First-principles data

With PBEsol, we obtain for the (010) surface of Mg2Ga2Al3 in C2/m (10.1 Å film) a work function of 4.27 eV.